Computed values

Crystal  System  Theory  Mean bond length ⟨Hf–Cl⟩ [Å]  Average Hf–OH₂ bond length [Å]  nHB donated to outer-shell waters  Number of HOH···solute hydrogen bonds from the outer waters
[HfCl5(H2O)]- (solvent: water)  octahedral, singlet  B3LYP-D4/C-PCM with 12 explicit outer waters  2.488  2.139  2  6